When a surface Al atom (bonded to 2 F and 2 O; 2.4 Å below the surface's top heavy atom) of Al₂O₃ (amorphous, 7.2 surface F per nm²) is calculated with HSE06 ΔSCF on r2SCAN+rVV10 geometries (remark: its lab check passed, but had no case like this; one small patch, and a learned potential made the glass; the surface is metastable, as it has a lower form; its calibration, in a metal, may not carry over), the vacuum-referenced Al 2p3/2 core-level binding energy calibrated against one experimental peak is 81.96 eV.